Computed values

When aluminum atoms randomly occupying hafnium lattice sites in tetragonal Al₃Hf [I4/mmm] (D0_22 phase, defects on 25% of Hf sites, or 6.2 per 100 total sites, no lattice vibrations, isotropic average) is calculated with r2SCAN + Kubo-Greenwood on PBEsol geometries (remark: not checked against measurements), the residual resistivity is 93.5 μΩ cm and the residual resistivity per defect concentration is 15 μΩ cm per % of sites.
When the reaction O-H* + Hf(NMe2)4 → O-Hf(NMe2)3* + HNMe2 (Hf(NMe2)4 = tetrakis(dimethylamido)hafnium) at a full inhibitor layer of iodoethane (bound by EtI → C2H5* + I*; 1.7 per nm²), less one molecule per cell, on a-HfO₂ (6.7 OH/nm²) (10 Pa gas pressure, 1.19 nm² cell) is calculated with transition-state theory on rev-vdW-DF2//r2SCAN+rVV10 (remark: not checked against measurements; one patch of a glass that a learned potential made; other bonds change too; with estimated vibrations), the Arrhenius activation energy of the reaction from the adsorbed state (250 °C) is 0.42 eV, the log10 of the rate constant of the reaction from the adsorbed state in s⁻¹ (250 °C) is 9.0, the log10 of the reverse rate constant in s⁻¹ (250 °C) is 5.8 and the log10 of the reaction probability per collision (250 °C) is -3.4.
We ran r2SCAN-D4//ωB97X-D3(BJ) on the reactant complex for gas-phase oxidative addition of CH₃CH₂I to RhCl(CO)₂ to give Rh(C₂H₅)ClI(CO)₂ (singlet state) (remark: not checked against measurements) and found that its enthalpy at 298 K relative to the separated reactants is -100.0 kJ/mol.
We ran LAK on Al on Zr's site in a stack of orthorhombic Hf0.5Zr0.5O2 between W(001) electrodes with 6.0 more O per nm² (3.1 Å from the electrode's outer plane at interface 1, in the orthorhombic Hf0.5Zr0.5O2, at a site bonded to 7 O, 7.5×10¹³ per cm²) (remark: one site in one model; only its sign was checked against measurements) and found that its shift of the electron barrier (positive if the effective work function rises) is -0.06 eV.
When the decomposition of surface-bound HCOOH to surface-bound HCOO and H on Rh(111) with 6.0 coadsorbed CO per nm² (lateral cell area: 1.01 nm²) is calculated with rev-vdW-DF2 (remark: not checked against measurements), the reaction energy (each species adsorbed separately) is -0.39 eV.
We ran DFT-HSE06 on a single Cl-for-O substitution in an amorphous oxide with cation composition In:Ga:Zn = 3:2:1 (O site, original bond lengths Ga–O 1.89 Å, Zn–O 1.94 Å, In–O 2.18 and 2.49 Å) (remark: a learned potential made the glass; not checked against measurements; one site in one model) and found that its reaction energy of filling the O vacancy (negative if favourable) (from ½Cl2, charge 0 when empty and +1 when filled, Fermi level at the conduction band minimum) is -1.89 eV and its reaction energy of filling the O vacancy (negative if favourable) (from ½Cl2, charge +2 when empty and +1 when filled, Fermi level at the conduction band minimum) is -1.94 eV.
We ran r2SCAN+rVV10 on a substrate-free cubic CeO₂ film (Fm-3m fluorite phase, (110) orientation, 8 cation layers) (after adsorption of 1 H₂O per 42 Å² on each of the two surfaces) (remark: not checked against measurements) and found that its energy relative to the bulk cubic (fluorite, Fm-3m) phase and free H2O at 0 K is 323.5 meV per cation.
When the reaction CH2NH2* → CH2NH* + H* on Ni(111) is calculated with RPBE//rev-vdW-DF2 (remark: not checked against measurements), the reaction energy (each species adsorbed separately) is 0.21 eV.
We ran PBE0-D3(BJ)//ωB97X-D3(BJ) on dissociative ionization of gas-phase IrHF₃ by electron impact to give IrF₃⁺ + H + 2e⁻ (remark: not checked against measurements; includes a large, rough spin-orbit shift; a ground state's spin is unsure) and found that its thermochemical threshold energy at 0 K is 13.18 eV.
When the reaction Ti(N(CH3)2)3(Cp)* + H* → Ti(N(CH3)2)3* + CpH* on N/Ti-terminated TiN(100) is calculated with harmonic transition-state theory on r2SCAN+rVV10//rev-vdW-DF2 (remark: the same calculation in rev-vdW-DF2 missed its lab check on barriers; the path may rise further; a lower path, on which other bonds change too, may exist; only an estimate, as no saddle converged), the log10 of the forward rate constant in s⁻¹ (200 °C, per site at unit coverages) is -8.6, the log10 of the forward rate constant in s⁻¹ (300 °C, per site at unit coverages) is -4.7, the log10 of the forward rate constant in s⁻¹ (400 °C, per site at unit coverages) is -1.9 and the log10 of the backward rate constant in s⁻¹ (300 °C, per site at unit coverages) is -13.2.
When AlH₃I adsorbed on the Al-terminated Al₃Ti(110) surface is calculated with rev-vdW-DF2 (remark: this method missed its lab check; some starts fell apart, so it may be short-lived), the formation energy (against Al(s), HI(g) and H2(g)) is -2.17 eV.
We ran r2SCAN+rVV10 on the reaction Ru(tmm)(CO)3 → Ru(tmm)(CO)2* + CO (Ru(tmm)(CO)3 = tricarbonyl(trimethylenemethane)ruthenium) at a full inhibitor layer of acetylacetone (enol) (bound by Hacac + OH* → C5H7O2* + H2O; 3.1 per nm²), less one molecule per cell, on a-Ta₂O₅ (4.7 OH/nm²) (slab cell with a surface area of 1.27 nm²) (remark: an unconfirmed saddle; one patch of a glass that a learned potential made; the slab has a lower form) and found that its reacting Ru-O distance at the transition state is 2.78 Å and its reacting Ru-C distance at the transition state is 2.84 Å.
We ran r2SCAN+rVV10 on a 5-atom Rh cluster on monolayer 1T-SnS2 (unreacted with the surface) (remark: this method missed its lab check; a much lower form may have been missed; rests on an intact structure that is metastable against reacting with the surface; the flat form isn't level) and found that its energy of the heaped or upright form less the flat-lying form is -1.29 eV.
When the gas-phase dissociation ZrF4(NH3) → ZrF4 + NH3 is calculated with r2SCAN-D4//ωB97X-D3(BJ) (remark: not checked against measurements), the bond dissociation energy at 0 K is 0.93 eV.
We ran B3LYP-D4/C-PCM on the first transition state in the aqueous cleavage of the Si-Si bond of Si(OH)2F-SiH3 (a cluster model of silicon) by HF (3 further explicit waters, etchant at 1 mol/L, associative path; at this point: Si-F forms and 2 H transfers) and found that its Si-Si distance (bond to the leaving group) is 2.332 Å, its magnitude of the imaginary frequency is 151 cm-1, its Si-F distance (forming bond) is 2.274 Å and its angle between the forming bond and the bond to the leaving group is 78 degrees.
When the reaction HfCp(NMe2)3 → C11H22HfN3* + H* (by C-H scission; HfCp(NMe2)3 = (cyclopentadienyl)tris(dimethylamido)hafnium) at a full inhibitor layer of iodoethane (bound by EtI → C2H4* + I* + ½ H2; 2.7 per nm²) on bare W(110) (1.48 nm² cell) is calculated with optB88-vdW//r2SCAN+rVV10 (remark: not checked against measurements; an unconfirmed saddle; the inhibitors move aside, over an unknown barrier), the transition-state energy (relative to the separated reactants) is -0.07 eV, the activation barrier (from the adsorbed state) is 0.84 eV and the shift of the transition-state energy by the inhibitor (inhibited less uninhibited surface, each at its best site) is 2.45 eV.